Relaxed structures from a DFT study of interstitial C at the threading edge (a-type) dislocation in AlN (P63mc)

They can include metastable forms and reference structures, such as a clean host or a free molecule. Learned potentials proposed many of the starting structures, and made any amorphous part.

The defect in the perfect supercell (Al336CN336, net moment 2 μB), relaxed in r2SCAN:
673
Lattice="17.088 -18.8346 0 20.1949 18.8346 0 0 0 9.9566" pbc="T T T"
Al 16.949 -17.009 0.006
Al 1.508 -1.034 0.005
Al 3.412 1.971 0.164
N 17.031 -17.028 1.903
N 18.656 -14.352 1.887
N 15.528 -14.342 1.869
N 21.781 -14.316 1.899
N 10.871 -11.656 1.881
N 13.978 -11.656 1.88
N 17.09 -11.659 1.884
N 20.202 -11.654 1.891
N 23.319 -11.642 1.892
N 9.32 -8.967 1.882
N 12.427 -8.967 1.883
N 15.535 -8.969 1.884
N 18.643 -8.967 1.887
N 21.752 -8.965 1.888
N 24.863 -8.96 1.888
N 7.768 -6.277 1.883
N 10.875 -6.277 1.884
N 13.982 -6.279 1.884
N 17.089 -6.278 1.885
N 20.195 -6.277 1.886
N 23.303 -6.276 1.886
N 26.411 -6.274 1.885
N 29.515 -6.278 1.883
N 6.215 -3.586 1.884
N 9.323 -3.587 1.886
N 12.43 -3.588 1.886
N 15.536 -3.588 1.885
N 18.642 -3.588 1.885
N 21.748 -3.587 1.885
N 24.854 -3.586 1.884
N 27.959 -3.586 1.882
N 31.064 -3.589 1.88
N 1.535 -0.951 1.901
N 4.666 -0.883 1.887
N 7.776 -0.894 1.891
N 10.881 -0.897 1.888
N 13.985 -0.898 1.886
N 17.09 -0.898 1.885
N 20.195 -0.897 1.884
N 23.3 -0.896 1.883
N 26.404 -0.896 1.882
N 29.508 -0.896 1.88
N 32.61 -0.898 1.877
N 35.712 -0.906 1.862
N 6.26 1.804 1.899
N 9.345 1.799 1.892
N 12.44 1.795 1.888
N 15.541 1.793 1.886
N 18.644 1.793 1.884
N 21.748 1.794 1.883
N 24.851 1.795 1.882
N 27.953 1.796 1.881
N 31.052 1.797 1.879
N 34.144 1.798 1.877
N 7.789 4.496 1.896
N 10.888 4.489 1.89
N 13.989 4.484 1.887
N 17.092 4.483 1.884
N 20.196 4.483 1.883
N 23.301 4.485 1.882
N 26.405 4.486 1.881
N 29.509 4.488 1.88
N 32.615 4.489 1.879
N 9.333 7.182 1.89
N 12.435 7.177 1.887
N 15.538 7.172 1.884
N 18.643 7.172 1.883
N 21.749 7.173 1.882
N 24.855 7.175 1.881
N 27.96 7.177 1.881
N 10.879 9.869 1.886
N 13.983 9.864 1.884
N 17.087 9.858 1.882
N 20.195 9.86 1.881
N 23.302 9.863 1.881
N 26.409 9.866 1.881
N 18.636 12.542 1.879
N 21.748 12.549 1.879
N 15.532 12.552 1.881
N 24.857 12.554 1.88
N 17.08 15.239 1.877
N 20.182 15.219 1.877
N 23.305 15.238 1.868
N 3.241 1.872 2.035
Al 1.592 0.92 2.33
Al 13.974 -15.244 2.464
Al 17.084 -15.229 2.466
Al 20.229 -15.186 2.538
Al 12.424 -12.553 2.469
Al 15.532 -12.552 2.469
Al 18.644 -12.552 2.474
Al 21.766 -12.53 2.488
Al 10.873 -9.864 2.471
Al 13.98 -9.864 2.472
Al 17.089 -9.865 2.474
Al 20.197 -9.86 2.478
Al 23.31 -9.852 2.48
Al 26.415 -9.859 2.478
Al 9.321 -7.174 2.472
Al 12.428 -7.174 2.473
Al 15.535 -7.175 2.474
Al 18.642 -7.174 2.475
Al 21.75 -7.171 2.476
Al 24.858 -7.168 2.476
Al 27.963 -7.172 2.474
Al 4.663 -4.488 2.469
Al 7.769 -4.484 2.473
Al 10.876 -4.485 2.475
Al 13.983 -4.485 2.475
Al 17.089 -4.485 2.475
Al 20.195 -4.484 2.475
Al 23.301 -4.482 2.474
Al 26.407 -4.482 2.473
Al 29.512 -4.485 2.471
Al 3.12 -1.805 2.465
Al 6.219 -1.793 2.474
Al 9.327 -1.795 2.478
Al 12.433 -1.795 2.476
Al 15.538 -1.795 2.475
Al 18.643 -1.794 2.474
Al 21.748 -1.793 2.474
Al 24.852 -1.793 2.473
Al 27.957 -1.793 2.471
Al 31.059 -1.796 2.469
Al 34.162 -1.801 2.463
Al 4.73 0.896 2.538
Al 7.8 0.899 2.488
Al 10.891 0.896 2.48
Al 13.99 0.896 2.477
Al 17.092 0.896 2.475
Al 20.196 0.896 2.474
Al 23.3 0.897 2.473
Al 26.403 0.898 2.471
Al 29.504 0.897 2.47
Al 32.601 0.895 2.47
Al 35.69 0.883 2.463
Al 6.236 3.6 2.489
Al 9.338 3.592 2.483
Al 12.438 3.588 2.478
Al 15.541 3.586 2.475
Al 18.644 3.586 2.474
Al 21.749 3.587 2.472
Al 24.853 3.588 2.471
Al 27.958 3.589 2.47
Al 31.062 3.59 2.469
Al 7.781 6.289 2.483
Al 10.883 6.282 2.479
Al 13.986 6.277 2.476
Al 17.091 6.276 2.473
Al 20.197 6.277 2.472
Al 23.302 6.278 2.471
Al 26.408 6.279 2.471
Al 29.513 6.28 2.47
Al 12.431 8.97 2.475
Al 15.535 8.965 2.473
Al 18.642 8.965 2.471
Al 21.749 8.966 2.47
Al 24.856 8.968 2.47
Al 27.962 8.97 2.471
Al 13.979 11.658 2.472
Al 17.083 11.651 2.471
Al 20.194 11.654 2.469
Al 23.303 11.656 2.469
Al 26.41 11.659 2.471
Al 15.527 14.345 2.469
Al 18.629 14.333 2.47
Al 21.747 14.344 2.464
Al 20.162 17.015 2.463
N 1.556 0.899 4.322
N 35.697 0.883 4.349
N 20.166 17.021 4.349
N 13.977 -15.245 4.364
N 17.088 -15.22 4.353
N 20.206 -15.212 4.42
N 12.425 -12.553 4.369
N 15.532 -12.55 4.369
N 18.645 -12.549 4.376
N 21.759 -12.543 4.387
N 10.874 -9.864 4.371
N 13.981 -9.863 4.372
N 17.089 -9.863 4.374
N 20.198 -9.861 4.378
N 23.307 -9.857 4.379
N 26.413 -9.861 4.377
N 9.322 -7.174 4.372
N 12.428 -7.174 4.373
N 15.535 -7.175 4.374
N 18.642 -7.174 4.375
N 21.749 -7.172 4.376
N 24.857 -7.17 4.375
N 27.962 -7.173 4.374
N 4.664 -4.488 4.369
N 7.77 -4.484 4.373
N 10.876 -4.484 4.374
N 13.983 -4.485 4.374
N 17.089 -4.485 4.374
N 20.195 -4.484 4.374
N 23.301 -4.483 4.374
N 26.407 -4.482 4.373
N 29.511 -4.485 4.371
N 3.129 -1.806 4.352
N 6.221 -1.794 4.376
N 9.327 -1.793 4.378
N 12.432 -1.795 4.376
N 15.538 -1.795 4.375
N 18.643 -1.795 4.374
N 21.748 -1.794 4.373
N 24.852 -1.793 4.372
N 27.956 -1.794 4.371
N 31.06 -1.796 4.368
N 34.163 -1.8 4.365
N 4.696 0.89 4.42
N 7.785 0.899 4.387
N 10.886 0.896 4.379
N 13.988 0.895 4.376
N 17.092 0.895 4.374
N 20.196 0.896 4.373
N 23.3 0.897 4.372
N 26.403 0.897 4.371
N 29.506 0.897 4.369
N 32.606 0.895 4.367
N 6.226 3.594 4.389
N 9.332 3.591 4.382
N 12.435 3.587 4.377
N 15.539 3.586 4.375
N 18.644 3.586 4.373
N 21.749 3.587 4.372
N 24.854 3.588 4.371
N 27.958 3.589 4.37
N 31.064 3.59 4.368
N 7.776 6.285 4.382
N 10.88 6.28 4.378
N 13.985 6.277 4.375
N 17.09 6.276 4.373
N 20.196 6.277 4.372
N 23.302 6.278 4.371
N 26.408 6.279 4.37
N 29.514 6.28 4.37
N 12.429 8.969 4.375
N 15.534 8.965 4.373
N 18.642 8.966 4.371
N 21.749 8.967 4.37
N 24.856 8.969 4.37
N 27.962 8.97 4.371
N 13.978 11.657 4.372
N 17.083 11.652 4.37
N 20.194 11.655 4.368
N 23.303 11.657 4.369
N 26.411 11.659 4.37
N 15.527 14.345 4.368
N 18.631 14.338 4.367
N 21.748 14.347 4.364
Al 17.063 -17.032 4.866
Al 1.548 -0.923 4.866
Al 3.117 1.8 4.92
Al 15.528 -14.345 4.956
Al 18.639 -14.339 4.978
Al 21.768 -14.334 4.989
Al 10.872 -11.657 4.959
Al 13.978 -11.656 4.959
Al 17.088 -11.657 4.962
Al 20.198 -11.654 4.97
Al 23.313 -11.648 4.971
Al 9.32 -8.968 4.961
Al 12.427 -8.967 4.961
Al 15.535 -8.968 4.962
Al 18.642 -8.967 4.965
Al 21.751 -8.964 4.967
Al 24.861 -8.962 4.967
Al 7.768 -6.278 4.961
Al 10.875 -6.278 4.962
Al 13.982 -6.278 4.963
Al 17.089 -6.278 4.964
Al 20.195 -6.277 4.965
Al 23.303 -6.275 4.965
Al 26.41 -6.275 4.963
Al 29.515 -6.278 4.962
Al 6.216 -3.588 4.962
Al 9.323 -3.588 4.964
Al 12.43 -3.588 4.964
Al 15.536 -3.588 4.964
Al 18.642 -3.588 4.964
Al 21.748 -3.587 4.963
Al 24.854 -3.586 4.963
Al 27.96 -3.586 4.961
Al 31.064 -3.589 4.958
Al 4.668 -0.905 4.977
Al 7.774 -0.897 4.97
Al 10.88 -0.898 4.967
Al 13.985 -0.898 4.965
Al 17.09 -0.898 4.964
Al 20.195 -0.897 4.963
Al 23.3 -0.896 4.962
Al 26.405 -0.896 4.961
Al 29.509 -0.896 4.959
Al 32.613 -0.899 4.956
Al 35.718 -0.903 4.955
Al 6.238 1.802 4.989
Al 9.337 1.797 4.971
Al 12.438 1.794 4.967
Al 15.54 1.793 4.965
Al 18.644 1.793 4.963
Al 21.748 1.794 4.962
Al 24.852 1.795 4.961
Al 27.955 1.795 4.959
Al 31.057 1.795 4.957
Al 34.16 1.793 4.953
Al 7.781 4.491 4.973
Al 10.885 4.488 4.969
Al 13.988 4.484 4.965
Al 17.092 4.483 4.963
Al 20.196 4.484 4.962
Al 23.301 4.485 4.961
Al 26.406 4.486 4.96
Al 29.511 4.486 4.959
Al 32.617 4.487 4.956
Al 9.33 7.181 4.968
Al 12.434 7.177 4.965
Al 15.538 7.173 4.963
Al 18.643 7.173 4.961
Al 21.749 7.174 4.96
Al 24.855 7.175 4.96
Al 27.961 7.177 4.96
Al 10.878 9.869 4.965
Al 13.983 9.865 4.963
Al 17.087 9.861 4.961
Al 20.195 9.862 4.959
Al 23.302 9.864 4.959
Al 26.409 9.866 4.96
Al 18.637 12.547 4.958
Al 15.532 12.553 4.96
Al 21.747 12.552 4.956
Al 24.856 12.554 4.959
Al 17.081 15.241 4.956
Al 20.186 15.234 4.952
Al 23.303 15.24 4.955
N 17.029 -17.015 6.751
N 1.545 -0.961 6.75
N 20.185 15.226 6.85
N 18.642 -14.352 6.877
N 15.525 -14.344 6.855
N 21.763 -14.345 6.882
N 10.871 -11.656 6.859
N 13.978 -11.656 6.859
N 17.09 -11.66 6.863
N 20.197 -11.659 6.87
N 23.313 -11.652 6.869
N 9.32 -8.967 6.86
N 12.427 -8.967 6.861
N 15.536 -8.969 6.862
N 18.643 -8.968 6.865
N 21.751 -8.967 6.867
N 24.861 -8.963 6.865
N 7.768 -6.276 6.861
N 10.875 -6.277 6.862
N 13.982 -6.279 6.863
N 17.089 -6.278 6.863
N 20.195 -6.278 6.864
N 23.302 -6.276 6.864
N 26.41 -6.275 6.863
N 29.515 -6.278 6.861
N 6.215 -3.584 6.863
N 9.322 -3.587 6.864
N 12.43 -3.588 6.864
N 15.536 -3.588 6.864
N 18.642 -3.588 6.863
N 21.748 -3.587 6.863
N 24.854 -3.586 6.862
N 27.96 -3.586 6.86
N 31.064 -3.589 6.858
N 4.658 -0.895 6.877
N 7.769 -0.895 6.87
N 10.878 -0.897 6.867
N 13.985 -0.898 6.865
N 17.09 -0.898 6.864
N 20.195 -0.897 6.863
N 23.3 -0.896 6.862
N 26.404 -0.896 6.86
N 29.509 -0.896 6.858
N 32.613 -0.898 6.855
N 35.725 -0.899 6.859
N 3.086 1.782 6.855
N 6.226 1.803 6.882
N 9.334 1.798 6.869
N 12.437 1.795 6.866
N 15.54 1.793 6.864
N 18.644 1.793 6.863
N 21.747 1.794 6.861
N 24.851 1.795 6.86
N 27.954 1.796 6.859
N 31.054 1.797 6.856
N 34.153 1.797 6.85
N 7.781 4.492 6.873
N 10.885 4.488 6.868
N 13.988 4.484 6.865
N 17.092 4.483 6.863
N 20.196 4.483 6.861
N 23.301 4.485 6.86
N 26.405 4.486 6.859
N 29.509 4.487 6.858
N 32.614 4.488 6.856
N 9.33 7.181 6.868
N 12.434 7.176 6.865
N 15.538 7.172 6.862
N 18.643 7.172 6.861
N 21.749 7.173 6.86
N 24.855 7.175 6.86
N 27.96 7.177 6.859
N 10.878 9.868 6.864
N 13.983 9.864 6.862
N 17.087 9.859 6.86
N 20.195 9.86 6.859
N 23.302 9.863 6.859
N 26.409 9.866 6.86
N 18.637 12.543 6.856
N 21.747 12.548 6.856
N 15.532 12.553 6.859
N 24.856 12.554 6.858
N 17.082 15.242 6.855
N 23.302 15.236 6.855
Al 1.482 0.856 7.171
Al 17.078 -15.255 7.423
Al 13.97 -15.246 7.442
Al 12.424 -12.554 7.447
Al 15.532 -12.553 7.446
Al 10.873 -9.864 7.449
Al 13.98 -9.864 7.45
Al 4.662 -4.487 7.446
Al 29.512 -4.485 7.449
Al 3.095 -1.798 7.422
Al 27.957 -1.793 7.449
Al 31.061 -1.795 7.447
Al 34.166 -1.798 7.443
Al 26.403 0.898 7.449
Al 29.505 0.897 7.447
Al 32.605 0.896 7.443
Al 35.71 0.903 7.434
Al 24.853 3.588 7.449
Al 27.957 3.589 7.448
Al 31.061 3.589 7.446
Al 23.302 6.278 7.449
Al 26.408 6.279 7.449
Al 29.513 6.28 7.448
Al 18.642 8.965 7.449
Al 21.749 8.966 7.448
Al 24.856 8.968 7.449
Al 27.962 8.97 7.449
Al 17.083 11.652 7.448
Al 20.193 11.653 7.446
Al 23.302 11.656 7.446
Al 26.41 11.659 7.449
Al 15.528 14.346 7.447
Al 18.631 14.336 7.443
Al 21.744 14.341 7.441
Al 20.189 17.022 7.434
Al 20.202 -15.252 7.459
Al 18.643 -12.557 7.462
Al 21.758 -12.545 7.459
Al 17.089 -9.866 7.452
Al 20.197 -9.863 7.456
Al 23.308 -9.857 7.456
Al 26.414 -9.861 7.455
Al 9.321 -7.173 7.451
Al 12.428 -7.174 7.451
Al 15.535 -7.175 7.452
Al 18.642 -7.175 7.453
Al 21.749 -7.172 7.455
Al 24.857 -7.17 7.454
Al 27.963 -7.173 7.452
Al 7.768 -4.483 7.452
Al 10.876 -4.484 7.453
Al 13.983 -4.485 7.453
Al 17.089 -4.485 7.453
Al 20.195 -4.484 7.453
Al 23.301 -4.483 7.453
Al 26.407 -4.482 7.451
Al 6.214 -1.792 7.461
Al 9.324 -1.794 7.456
Al 12.432 -1.795 7.455
Al 15.537 -1.795 7.453
Al 18.643 -1.795 7.453
Al 21.748 -1.794 7.452
Al 24.853 -1.793 7.451
Al 4.659 0.907 7.459
Al 7.782 0.899 7.459
Al 10.886 0.897 7.456
Al 13.988 0.896 7.454
Al 17.092 0.896 7.453
Al 20.196 0.896 7.452
Al 23.3 0.897 7.451
Al 6.23 3.597 7.47
Al 9.334 3.591 7.459
Al 12.436 3.588 7.456
Al 15.54 3.586 7.453
Al 18.644 3.586 7.452
Al 21.749 3.587 7.451
Al 7.778 6.286 7.459
Al 10.882 6.281 7.456
Al 13.986 6.277 7.454
Al 17.091 6.276 7.452
Al 20.196 6.277 7.45
Al 12.431 8.97 7.453
Al 15.535 8.965 7.451
Al 13.979 11.658 7.45
N 1.029 0.591 8.955
N 17.083 -15.254 9.331
N 13.967 -15.241 9.344
N 12.424 -12.551 9.347
N 15.534 -12.551 9.346
N 10.873 -9.863 9.349
N 13.981 -9.863 9.35
N 4.664 -4.487 9.345
N 29.509 -4.486 9.349
N 3.097 -1.794 9.331
N 27.954 -1.794 9.349
N 31.055 -1.798 9.346
N 34.15 -1.807 9.34
N 26.401 0.897 9.349
N 29.497 0.896 9.346
N 32.581 0.893 9.342
N 35.633 0.898 9.345
N 24.853 3.588 9.349
N 27.957 3.589 9.348
N 31.06 3.591 9.347
N 20.197 6.276 9.35
N 23.302 6.278 9.349
N 26.408 6.279 9.349
N 29.513 6.281 9.348
N 18.641 8.964 9.349
N 21.75 8.966 9.348
N 24.857 8.968 9.348
N 27.962 8.97 9.349
N 17.078 11.645 9.347
N 13.977 11.656 9.35
N 20.193 11.651 9.347
N 23.304 11.655 9.347
N 26.411 11.66 9.349
N 15.523 14.342 9.346
N 18.616 14.316 9.342
N 21.746 14.336 9.343
N 20.145 16.955 9.344
N 20.267 -15.177 9.36
N 18.646 -12.562 9.361
N 21.772 -12.513 9.356
N 17.09 -9.866 9.353
N 20.196 -9.86 9.356
N 26.414 -9.859 9.355
N 23.311 -9.848 9.355
N 9.321 -7.173 9.35
N 12.428 -7.174 9.351
N 15.536 -7.175 9.352
N 18.642 -7.174 9.353
N 21.749 -7.171 9.354
N 24.858 -7.167 9.353
N 27.962 -7.173 9.352
N 7.768 -4.481 9.352
N 10.876 -4.484 9.352
N 13.983 -4.485 9.353
N 17.089 -4.485 9.353
N 20.195 -4.484 9.353
N 23.301 -4.482 9.352
N 26.406 -4.482 9.351
N 6.211 -1.786 9.36
N 9.327 -1.795 9.356
N 12.433 -1.796 9.354
N 15.538 -1.795 9.353
N 18.643 -1.795 9.352
N 21.747 -1.794 9.351
N 24.851 -1.793 9.35
N 4.756 0.925 9.36
N 7.816 0.895 9.356
N 10.896 0.895 9.355
N 13.991 0.895 9.354
N 17.093 0.895 9.352
N 20.196 0.896 9.351
N 23.299 0.897 9.35
N 6.246 3.606 9.372
N 9.339 3.592 9.36
N 12.438 3.587 9.355
N 15.54 3.586 9.353
N 18.644 3.586 9.351
N 21.749 3.587 9.35
N 7.781 6.291 9.36
N 10.883 6.281 9.356
N 13.985 6.277 9.353
N 17.09 6.275 9.351
N 12.429 8.969 9.353
N 15.533 8.963 9.35
Al 18.659 -14.369 9.942
Al 15.524 -14.342 9.926
Al 10.871 -11.656 9.938
Al 13.979 -11.656 9.937
Al 17.091 -11.662 9.941
Al 20.199 -11.653 9.947
Al 23.323 -11.633 9.949
Al 9.32 -8.967 9.939
Al 12.427 -8.967 9.939
Al 15.536 -8.969 9.94
Al 18.642 -8.967 9.943
Al 21.751 -8.963 9.944
Al 24.864 -8.957 9.945
Al 7.767 -6.276 9.939
Al 10.875 -6.278 9.941
Al 13.982 -6.279 9.941
Al 17.088 -6.278 9.942
Al 20.195 -6.276 9.943
Al 23.303 -6.275 9.942
Al 26.41 -6.273 9.942
Al 29.515 -6.278 9.94
Al 6.214 -3.583 9.94
Al 9.323 -3.588 9.943
Al 12.43 -3.589 9.942
Al 15.536 -3.589 9.942
Al 18.642 -3.588 9.942
Al 21.748 -3.587 9.942
Al 24.853 -3.586 9.941
Al 27.959 -3.586 9.939
Al 31.062 -3.59 9.937
Al 4.652 -0.872 9.942
Al 7.775 -0.897 9.947
Al 10.882 -0.898 9.944
Al 13.986 -0.898 9.943
Al 17.091 -0.898 9.942
Al 20.195 -0.897 9.941
Al 23.3 -0.896 9.94
Al 26.403 -0.896 9.939
Al 29.506 -0.897 9.937
Al 32.605 -0.9 9.933
Al 35.703 -0.911 9.917
C 1.819 1.053 9.917
Al 9.355 1.798 9.949
Al 12.443 1.794 9.945
Al 15.542 1.793 9.943
Al 18.644 1.793 9.941
Al 21.748 1.794 9.94
Al 24.851 1.795 9.939
Al 27.951 1.796 9.938
Al 31.043 1.796 9.936
Al 34.113 1.799 9.937
Al 10.89 4.489 9.947
Al 13.99 4.484 9.944
Al 17.092 4.483 9.942
Al 20.197 4.483 9.94
Al 23.301 4.485 9.939
Al 26.405 4.486 9.938
Al 29.509 4.488 9.937
Al 32.612 4.491 9.936
Al 9.334 7.184 9.947
Al 12.435 7.177 9.944
Al 15.538 7.172 9.941
Al 18.643 7.172 9.94
Al 21.749 7.173 9.939
Al 24.855 7.175 9.938
Al 27.96 7.177 9.938
Al 10.879 9.87 9.943
Al 13.982 9.864 9.941
Al 17.086 9.856 9.939
Al 20.195 9.859 9.938
Al 23.303 9.863 9.937
Al 26.409 9.866 9.938
Al 18.63 12.534 9.937
Al 21.749 12.545 9.936
Al 15.53 12.55 9.937
Al 24.857 12.554 9.936
Al 17.076 15.236 9.933
Al 20.167 15.19 9.937
Al 23.303 15.235 9.925
Al 21.803 -14.282 9.954
Al 6.299 1.806 9.954
Al 7.797 4.501 9.955
